First-principles data

orthorhombic In5La4S13 [Pbam, #55] by SevenNet-0 (machine-learned potential) → compression modulus 59 GPa
tetragonal CaFeP2Ru [I-4m2, #119] by r2SCAN → compression modulus 97 GPa
CrCo2Te4 [C2/m] by PET-OMat-S (machine-learned potential) → compression modulus 50 GPa
orthorhombic CoFe2Pd [Cmmm, #65] by PET-OMat-S (machine-learned potential) → compression modulus 170 GPa
Rh3Au5 [I-4m2] by PET-OMat-S (machine-learned potential) → compression modulus 161 GPa
monoclinic As2Ca3La3PS3 [Cm, #8] by PET-MAD-S 1.6 (machine-learned potential) → compression modulus 55 GPa
monoclinic Cd4S3Se2Sn [C2/m, #12] by PET-OMat-S (machine-learned potential) → compression modulus 59 GPa
tetragonal ScTi4Tl5 [P4/mmm, #123] by PET-OMat-S (machine-learned potential) → compression modulus 79 GPa
tetragonal Cr2NiZn [P4/mmm, #123] by PBEsol → compression modulus 167 GPa
tetragonal AuTa [P4/mmm, #123] by PET-OMat-S (machine-learned potential) → compression modulus 192 GPa
Zr3S [P6322] by PBEsol → compression modulus 120 GPa
hexagonal HInNaP [P63mc, #186] by PET-MAD-S 1.6 (machine-learned potential) → compression modulus 32 GPa
trigonal Al2C2Cr3Hf [P3m1, #156] by r2SCAN → compression modulus 180 GPa
tetragonal CuPd2Pt [P4/mmm, #123] by PET-MAD-S 1.6 (machine-learned potential) → compression modulus 189 GPa
tetragonal GaKPbS4 [I-4, #82], keeping the KGaSnS4 lattice by PBEsol → compression modulus 19 GPa
trigonal Cd2Hg4S5Se [P3m1, #156] by Stillinger-Weber (force field) → compression modulus 64 GPa
cubic copper(I) antimonide [Pm-3m, #221] by PET-OMat-S (machine-learned potential) → compression modulus 116 GPa
orthorhombic Hf3Rh5 [Pbam, #55] by r2SCAN → compression modulus 209 GPa
LiAlS2 [I-42d] by PET-OMat-S (machine-learned potential) → compression modulus 46 GPa
orthorhombic titanium orthosilicate [Cmmm, #65] by LDA → compression modulus 276 GPa
KHSe [P21/m] by PBE0 (remark: doubtful: it relaxed to a cell whose proportions differ from the given one's by over 8%) → compression modulus 12 GPa
orthorhombic HgPb2SSe2 [Cmc21, #36] by r2SCAN → compression modulus 24 GPa
orthorhombic Mg3SSe2TeZn [Amm2, #38], keeping the Cd3ZnSTeSe2 lattice by PBEsol → compression modulus 39 GPa
MgSc2SiO6 [R-3] by PBEsol → compression modulus 152 GPa